Simulation summary

TiZr₂Co₂Ge₄ [Cm] was studied in r²SCAN+rVV10 (remark: doubtful: it includes the strain energy of another functional's geometry), where its E_mix (ref. Co₂Ti₃Ge₄ and Co₂Zr₃Ge₄, both C2/m) equals -9.076 meV/atom.